Relaxed structures from a DFT study of In on Sn's site next to Nb on Sn's site in SnO2 (P42/mnm)

They can include metastable forms, forms that only their symmetry keeps from distorting, and reference structures, such as a clean host or a free molecule. Many lattices were held, and may come from another functional. Learned potentials proposed many of the starting structures, and made any amorphous part.

A supercell with the defect (1 In, 1 Nb, 80 O and 38 Sn atoms, charge +1, net moment 1 μB), relaxed in HSE06:
120
Lattice="9.5191 -4.7596 -6.4013 -4.7596 -9.5191 6.4013 -9.5191 4.7596 -6.4013" pbc="T T T"
O 0.932 -0.93 -11.029
O 1.486 -3.33 -9.6
O -1.418 -1.44 -9.602
Nb 0.011 -0.014 -9.64
O -3.343 1.483 -9.595
O 0.908 -0.908 -8.062
O -3.845 -5.68 -8.005
O -0.903 -3.834 -8.009
O 3.851 -3.834 -7.994
Sn -2.369 -2.405 -8.002
Sn 2.394 -2.389 -8.004
O -3.8 -0.94 -8.013
O -5.64 0.858 -7.993
O -3.276 -8.055 -6.396
O -1.45 -6.196 -6.398
O 3.309 -6.213 -6.397
Sn -4.76 -4.765 -6.397
Sn 0.015 -4.759 -6.4
Sn 4.766 -4.758 -6.398
O -3.29 -3.313 -6.395
O 1.453 -3.283 -6.402
O 6.247 -3.317 -6.388
O -6.196 -1.473 -6.401
O -1.444 -1.463 -6.412
Sn -4.712 -0.05 -6.392
Sn -0.002 -0.002 -6.43
O -8.074 1.487 -6.41
O -3.305 1.452 -6.416
O -0.937 -8.596 -4.793
O 3.838 -8.597 -4.804
Sn 7.145 -7.164 -4.809
Sn -7.185 -7.094 -4.783
Sn -2.374 -7.129 -4.806
Sn 2.383 -7.14 -4.801
O -3.846 -5.693 -4.79
O 0.932 -5.676 -4.794
O 5.709 -5.686 -4.806
O -5.682 -3.839 -4.804
O -0.903 -3.836 -4.795
O 3.84 -3.833 -4.796
Sn -7.136 -2.381 -4.802
Sn -2.358 -2.396 -4.796
Sn 2.372 -2.366 -4.797
O -8.589 -0.921 -4.81
O -3.802 -0.932 -4.783
O 0.903 -0.901 -4.81
O -5.666 0.904 -4.821
Sn -7.116 2.356 -4.793
O -5.724 -8.559 -4.583
O -1.432 -10.995 -3.199
Sn 0 -9.513 -3.199
Sn 4.75 -9.518 -3.203
O -3.333 -8.093 -3.198
O 1.456 -8.059 -3.199
O 6.229 -8.067 -3.205
O -6.258 -6.173 -3.191
O -1.464 -6.222 -3.199
O 3.315 -6.227 -3.2
Sn -4.766 -4.751 -3.199
Sn 0.004 -4.768 -3.196
Sn 4.784 -4.789 -3.215
Sn -9.527 -4.739 -3.193
O -8.064 -3.294 -3.199
O -3.29 -3.305 -3.199
O 1.465 -3.298 -3.183
O -10.983 -1.459 -3.201
O -6.21 -1.456 -3.203
O -1.418 -1.469 -3.185
Sn -9.506 -0.016 -3.201
Sn -4.756 -0.001 -3.197
O -3.321 1.473 -3.217
O -5.67 -8.615 -1.659
O 0.958 -0.957 -1.68
Sn 2.365 -11.885 -1.611
O 0.914 -10.432 -1.59
O -0.943 -8.595 -1.61
O 3.837 -8.604 -1.596
Sn -7.152 -7.133 -1.607
Sn -2.386 -7.13 -1.6
Sn 2.385 -7.144 -1.599
O -8.625 -5.681 -1.594
O -3.853 -5.697 -1.608
O 0.936 -5.674 -1.595
O -10.459 -3.827 -1.6
O -5.673 -3.826 -1.598
O -0.918 -3.84 -1.602
Sn 2.483 -2.482 -1.598
Sn -11.903 -2.36 -1.591
Sn -7.13 -2.376 -1.598
Sn -2.388 -2.388 -1.591
O -8.589 -0.924 -1.597
O -3.828 -0.919 -1.599
In 4.653 -14.173 0.038
O -1.478 -10.958 -0.002
O 3.316 -11.006 0.012
Sn -0.021 -9.496 -0.003
O -3.312 -8.068 -0.012
O 1.45 -8.056 0
O -11.013 -6.199 -0.009
O -6.233 -6.21 -0.015
O -1.464 -6.218 0.001
Sn -4.768 -4.767 -0.002
Sn -0.004 -4.762 0
Sn -9.534 -4.736 -0.003
O -8.065 -3.295 0
O -3.304 -3.327 0.001
O -1.448 -1.498 0.004
O -5.718 -8.566 1.528
O 0.89 -10.421 1.597
O -0.941 -8.592 1.605
Sn -7.174 -7.111 1.585
Sn -2.389 -7.14 1.602
O -8.622 -5.67 1.587
O -3.851 -5.698 1.603
O -0.906 -3.839 1.61
Sn -4.843 -9.436 3.117
O -1.466 -10.973 3.219
O -3.304 -8.087 3.214
O -6.24 -6.199 3.183
O -5.714 -8.568 4.711
